DFT-r2SCAN run on RhSi [Pnma], point defect Ni_Si finished: partial charge on nickel from Bader analysis = 0.18 e, Ni magnetic moment = 1.10 Bohr magnetons, defect relaxation volume = 0.2 Å³, nearest Ni–Si separation = 2.49 Å, nearest Ni–Rh separation = 2.51 Å